DFT results

a free-standing (-111) film of 6 cation layers cut from monoclinic (P21/c) HfO2, bare, doped with 1 Be for Hf and 1 O vacancy per 44 Å² cell, dopants in the middle layers by r²SCAN on r²SCAN+rVV10 geometries (remark: not checked against measurements) => solution energy (taking up wurtzite BeO and giving off monoclinic HfO2) 3.172 eV per Be, doping-induced change in vacuum-level offset (absolute value) 0.39 eV